First-principles data

crystal, symmetry, theory, remark, result
Cd2ZnTe3, Cc, r²SCAN+rVV10 shifted to the HSE06 gap, -, theoretical E_onset − E_g 0.04 eV; direct optical absorption onset E_onset at 10 μm⁻¹ 2.95 eV; optical absorption coefficient for vertical transitions at a wavelength of 589 nm 3.5 per μm; limiting efficiency of a 0.5-micrometre-thick solar cell based on the direct absorption spectrum 25.8 %
AgV2(PO4)3, R-3c, r²SCAN+U shifted to the HSE06 gap, -, theoretical E_onset − E_g 0.03 eV; direct optical absorption onset E_onset at 10 μm⁻¹ 2.55 eV; optical absorption coefficient for vertical transitions at a wavelength of 589 nm 0.00 per μm; limiting efficiency of a 0.5-micrometre-thick solar cell based on the direct absorption spectrum 12.0 %
Ba2Ca2Bi3, C2/m, r²SCAN+rVV10 shifted to the HSE06 gap, -, theoretical E_onset − E_g 0.26 eV; direct optical absorption onset E_onset at 10 μm⁻¹ 1.67 eV; optical absorption coefficient for vertical transitions at a wavelength of 589 nm 16 per μm; limiting efficiency of a 0.5-micrometre-thick solar cell based on the direct absorption spectrum 23.1 %
Fr2MnI5, I4mm, r²SCAN+U+rVV10 shifted to the HSE06 gap, -, theoretical E_onset − E_g 0.09 eV; direct optical absorption onset E_onset at 10 μm⁻¹ 0.86 eV; optical absorption coefficient for vertical transitions at a wavelength of 589 nm 2.1 per μm; limiting efficiency of a 0.5-micrometre-thick solar cell based on the direct absorption spectrum 19.3 %
Rb2BiPuTe4, P2/m, r²SCAN+rVV10 shifted to the HSE06 gap, -, theoretical E_onset − E_g 0.47 eV; direct optical absorption onset E_onset at 10 μm⁻¹ 2.69 eV; optical absorption coefficient for vertical transitions at a wavelength of 589 nm 0.47 per μm; limiting efficiency of a 0.5-micrometre-thick solar cell based on the direct absorption spectrum 14.6 %
Sb5(PO4)6, P1, r²SCAN shifted to the HSE06 gap, -, theoretical E_onset − E_g 1.03 eV; direct optical absorption onset E_onset at 10 μm⁻¹ 3.27 eV; optical absorption coefficient for vertical transitions at a wavelength of 589 nm 0.00 per μm; limiting efficiency of a 0.5-micrometre-thick solar cell based on the direct absorption spectrum 2.9 %
K2AgCl2F2, Cmce, r²SCAN shifted to the HSE06 gap, -, theoretical E_onset − E_g 0.26 eV; direct optical absorption onset E_onset at 10 μm⁻¹ 2.32 eV; optical absorption coefficient for vertical transitions at a wavelength of 589 nm 0.26 per μm; limiting efficiency of a 0.5-micrometre-thick solar cell based on the direct absorption spectrum 17.4 %
NaAgAlF6, P42nm, r²SCAN shifted to the HSE06 gap, -, theoretical E_onset − E_g 0.01 eV; direct optical absorption onset E_onset at 10 μm⁻¹ 3.24 eV; optical absorption coefficient for vertical transitions at a wavelength of 589 nm 0.00 per μm; limiting efficiency of a 0.5-micrometre-thick solar cell based on the direct absorption spectrum 4.8 %
NaTlMoBr6, P-31c, r²SCAN+U+rVV10 shifted to the HSE06 gap, -, theoretical E_onset − E_g 0.02 eV; direct optical absorption onset E_onset at 10 μm⁻¹ 1.18 eV; optical absorption coefficient for vertical transitions at a wavelength of 589 nm 23 per μm; limiting efficiency of a 0.5-micrometre-thick solar cell based on the direct absorption spectrum 19.6 %
PaHI6, C2/m, r²SCAN+rVV10 shifted to the HSE06 gap, -, theoretical E_onset − E_g 0.30 eV; direct optical absorption onset E_onset at 10 μm⁻¹ 2.96 eV; optical absorption coefficient for vertical transitions at a wavelength of 589 nm 0.00 per μm; limiting efficiency of a 0.5-micrometre-thick solar cell based on the direct absorption spectrum 11.4 %
CaBiO2At, I4mm, r²SCAN shifted to the HSE06 gap+SOC, -, theoretical E_onset − E_g 0.07 eV; direct optical absorption onset E_onset at 10 μm⁻¹ 2.99 eV; optical absorption coefficient for vertical transitions at a wavelength of 589 nm 8.5 per μm; limiting efficiency of a 0.5-micrometre-thick solar cell based on the direct absorption spectrum 30.1 %
Cs2GeI2Br2, I4/mmm, r²SCAN+rVV10 shifted to the HSE06 gap, -, theoretical E_onset − E_g 0.00 eV; direct optical absorption onset E_onset at 10 μm⁻¹ 1.64 eV; optical absorption coefficient for vertical transitions at a wavelength of 589 nm 15 per μm; limiting efficiency of a 0.5-micrometre-thick solar cell based on the direct absorption spectrum 33.2 %
KTlFeCl5, C2/c, r²SCAN+U+rVV10 shifted to the HSE06 gap, -, theoretical E_onset − E_g 0.02 eV; direct optical absorption onset E_onset at 10 μm⁻¹ 2.94 eV; optical absorption coefficient for vertical transitions at a wavelength of 589 nm 0.00 per μm; limiting efficiency of a 0.5-micrometre-thick solar cell based on the direct absorption spectrum 7.7 %
SnTa3(PO4)6, R3, r²SCAN shifted to the HSE06 gap, -, theoretical E_onset − E_g 0.02 eV; direct optical absorption onset E_onset at 10 μm⁻¹ 0.89 eV; optical absorption coefficient for vertical transitions at a wavelength of 589 nm 0.021 per μm; limiting efficiency of a 0.5-micrometre-thick solar cell based on the direct absorption spectrum 15.8 %
CsRbCdSn, P2_1/m, r²SCAN shifted to the HSE06 gap, -, theoretical E_onset − E_g 0.26 eV; direct optical absorption onset E_onset at 10 μm⁻¹ 1.58 eV; optical absorption coefficient for vertical transitions at a wavelength of 589 nm 43 per μm; limiting efficiency of a 0.5-micrometre-thick solar cell based on the direct absorption spectrum 15.3 %
Rb4LuSbCl12, P4/mmm, r²SCAN+rVV10 shifted to the HSE06 gap, -, theoretical E_onset − E_g 0.13 eV; direct optical absorption onset E_onset at 10 μm⁻¹ 2.85 eV; optical absorption coefficient for vertical transitions at a wavelength of 589 nm 0.00 per μm; limiting efficiency of a 0.5-micrometre-thick solar cell based on the direct absorption spectrum 11.8 %
BaPtF, R-3m, r²SCAN shifted to the HSE06 gap, -, theoretical E_onset − E_g 0.79 eV; direct optical absorption onset E_onset at 10 μm⁻¹ 1.69 eV; limiting efficiency of a 0.5-micrometre-thick solar cell based on the direct absorption spectrum 11.7 %
AgAuCl4, C2/c, r²SCAN+rVV10 shifted to the HSE06 gap, -, theoretical E_onset − E_g 0.41 eV; direct optical absorption onset E_onset at 10 μm⁻¹ 2.47 eV; optical absorption coefficient for vertical transitions at a wavelength of 589 nm 0.28 per μm; limiting efficiency of a 0.5-micrometre-thick solar cell based on the direct absorption spectrum 15.2 %
Sc2I3Br, C2/m, r²SCAN+rVV10 shifted to the HSE06 gap, -, theoretical E_onset − E_g 0.21 eV; direct optical absorption onset E_onset at 10 μm⁻¹ 0.61 eV; optical absorption coefficient for vertical transitions at a wavelength of 589 nm 26 per μm; limiting efficiency of a 0.5-micrometre-thick solar cell based on the direct absorption spectrum 7.6 %
AgPuO3, Pnma, r²SCAN shifted to the HSE06 gap, -, theoretical E_onset − E_g 0.12 eV; direct optical absorption onset E_onset at 10 μm⁻¹ 2.27 eV; optical absorption coefficient for vertical transitions at a wavelength of 589 nm 3.7 per μm; limiting efficiency of a 0.5-micrometre-thick solar cell based on the direct absorption spectrum 21.4 %
NdMnSbO, P4/nmm, r²SCAN shifted to the HSE06 gap, 4f levels left out, theoretical E_onset − E_g 0.37 eV; direct optical absorption onset E_onset at 10 μm⁻¹ 2.31 eV; optical absorption coefficient for vertical transitions at a wavelength of 589 nm 5.6 per μm; limiting efficiency of a 0.5-micrometre-thick solar cell based on the direct absorption spectrum 22.0 %
AuAlSe2, Ibam, r²SCAN+rVV10 shifted to the HSE06 gap, -, theoretical E_onset − E_g 0.24 eV; direct optical absorption onset E_onset at 10 μm⁻¹ 2.87 eV; optical absorption coefficient for vertical transitions at a wavelength of 589 nm 0.00 per μm; limiting efficiency of a 0.5-micrometre-thick solar cell based on the direct absorption spectrum 15.0 %
AlGePo, R-3m, r²SCAN+rVV10 shifted to the HSE06 gap, -, theoretical E_onset − E_g 0.71 eV; direct optical absorption onset E_onset at 10 μm⁻¹ 2.43 eV; optical absorption coefficient for vertical transitions at a wavelength of 589 nm 6.7 per μm; limiting efficiency of a 0.5-micrometre-thick solar cell based on the direct absorption spectrum 13.1 %
MgFeO3, R-3, r²SCAN+U shifted to the HSE06 gap, -, theoretical E_onset − E_g 0.08 eV; direct optical absorption onset E_onset at 10 μm⁻¹ 1.89 eV; optical absorption coefficient for vertical transitions at a wavelength of 589 nm 34 per μm; limiting efficiency of a 0.5-micrometre-thick solar cell based on the direct absorption spectrum 25.2 %